Computed values

compound; symmetry; theory; remark; maximum zone-center phonon frequency (no LO-TO splitting) [1/cm]
orthorhombic TlLu2CuS4; Cmcm; r2SCAN+rVV10; without LO-TO splitting; 341
rhombohedral ZrSnF6; R-3; r2SCAN+U; without LO-TO splitting; 599